Task: estimate the r2SCAN result for the (110) surface of NbCo2Al3 in P4/mmm (6.0 Å film).
Answer: vacuum work function 4.56 eV

Q: What does PBEsol give for a (11-20)-oriented rhombohedral Y₂PTe surface in R-3m (8.1 Å film)?
A: The vacuum work function is 3.39 eV.